First-principles data

tetragonal Mg<sub>2</sub>AgAlTe<sub>4</sub> (magnesium silver aluminum telluride) (I-42m, No. 121) / GW (G0W0@HSE06) / calculated bandgap energy: 3.17 eV
monoclinic C<sub>4</sub>H<sub>3</sub>Cl<sub>2</sub>NS (P2<sub>1</sub>/c, No. 14), pressure: 3 GPa / TASK / hole effective mass (harmonic mean over directions): 1.928 m0
monoclinic intermetallic Fe<sub>3</sub>Co<sub>2</sub> (C2/c, No. 15) / r²SCAN / mean atomic volume: 9.9 Å3/atom
84R-silicon carbide / GGA-PBEsol / wavenumber of the lowest-lying optical phonon at the Brillouin zone centre (negative if imaginary): 33.05 cm⁻¹